DFT results

formula & symmetry & case & method & remark & surface energy [J/m²] & experiment \\
\hline
LuCuS2 & P3m1 & (11-20) surface, 3.8 Å film & PBE & doubtful: it includes the strain energy of another functional's geometry & 0.60 & - \\
15R-zinc sulfide & - & (11-20) facet, 3.8 Å slab & PET-MAD-S 1.6 (machine-learned potential) & - & 0.44 & - \\
L12 PtNi3 & Pm-3m & (111) surface, 8.3 Å film & LDA & doubtful: it includes the strain energy of another functional's geometry & 2.55 & - \\
In3Al2GaN6 & Cm & (010) surface, 5.0 Å film & PBEsol & - & 1.73 & - \\
Cs5Sr2Sb3 & I4/mmm & (100) surface, 8.8 Å film & SevenNet-l3i5 (machine-learned potential) & - & 0.12 & - \\
ZnCd2SSe2 & I-4m2 & (100) facet, 10.5 Å slab & PBE & - & 0.31 & - \\
WC-type MoN & P-6m2 & (11-20) surface, 4.3 Å film & LDA & doubtful: it includes the strain energy of another functional's geometry & 2.55 & - \\
In2YN3 & Immm & (001) facet, 5.0 Å slab & PBE & - & 1.91 & - \\
silver bifluoride & R-3m & (10-10) facet, 8.9 Å slab & PBE & - & 0.24 & - \\
h-tungsten trioxide & P6/mmm & (11-20) facet, 4.9 Å slab & MACE-MPA-0 (machine-learned potential) & - & 1.50 & - \\
rock-salt SiC & Fm-3m & (001) surface, 16.2 Å film & PET-OMat-S (machine-learned potential) & - & 1.20 & SiC (hexagonal, P63mc): mean surface energy 3 J/m² \\
MoWN2 & P-6m2 & (11-20) surface, 7.1 Å film & PET-MAD-S 1.6 (machine-learned potential) & - & 2.12 & - \\
fcc ruthenium & - & (111) facet, 13.0 Å slab & WC & doubtful: it includes the strain energy of another functional's geometry & 2.70 & - \\
AgYF4 & R-3m & (11-20) facet, 7.9 Å slab & SevenNet-l3i5 (machine-learned potential) & - & 0.42 & - \\
Ga2Y & P6/mmm & (11-20) facet, 6.4 Å slab & PBEsol & doubtful: it includes the strain energy of another functional's geometry & 1.44 & - \\
C14 Os2Y & P63/mmc & (10-10) facet, 13.6 Å slab & MACE-MPA-0 (machine-learned potential) & - & 1.83 & - \\
NiFeB2 & Pmc21 & (010) facet, 7.8 Å slab & PBEsol & doubtful & 3.15 & - \\
double perovskite InAgCs2F6 & Fm-3m & (110) facet, 6.4 Å slab & PBEsol & - & 0.30 & - \\
CaCuAlSb2 & P3m1 & (11-20) surface, 6.6 Å film & MACE-MPA-0 (machine-learned potential) & - & 0.47 & - \\
Ir5Ru & C2/m & (010) facet, 8.1 Å slab & PET-OMat-S (machine-learned potential) & - & 2.86 & - \\
Ti3CN2 & Immm & (001) surface, 9.0 Å film & PBE & doubtful: it includes the strain energy of another functional's geometry & 2.64 & - \\
Al2NP & P3m1 & (11-20) surface, 6.9 Å film & SevenNet-0 (machine-learned potential) & - & 0.59 & - \\
SnSiO4 & C2221 & (110) facet, 10.2 Å slab & PBE+D3 & doubtful: it includes the strain energy of another functional's geometry & 0.66 & - \\
VGaC2 & P3m1 & (11-20) facet, 6.7 Å slab & PBEsol & doubtful & 1.22 & - \\
InAgAu & F-43m & (110) facet, 11.3 Å slab & PET-OMat-S (machine-learned potential) & - & 0.57 & - \\
AlAgPtCo & F-43m & (110) facet, 8.6 Å slab & r2SCAN & doubtful: it includes the strain energy of another functional's geometry & 1.25 & - \\
ω-titanium & - & (11-20) facet, 6.9 Å slab & PET-MAD-S 1.6 (machine-learned potential) & - & 2.37 & Ti (P63/mmc): mean surface energy 1.7 J/m² \\
ZnMg2 & C2/c & (001) facet, 12.5 Å slab & PBE & - & 0.58 & - \\
TaNbN2 & Imm2 & (100) surface, 7.2 Å film & optB88-vdW & doubtful: it includes the strain energy of another functional's geometry & 3.62 & - \\
PbCdSeTe & R3m & (11-20) surface, 8.5 Å film & LAK & doubtful: it includes the strain energy of another functional's geometry & 0.09 & - \\
ZrHf3CN & Amm2 & (010) facet, 7.5 Å slab & r2SCAN & doubtful: it includes the strain energy of another functional's geometry & 2.28 & - \\
niobium nitride & I41md & (110) facet, 6.1 Å slab & PET-OMat-S (machine-learned potential) & - & 2.56 & - \\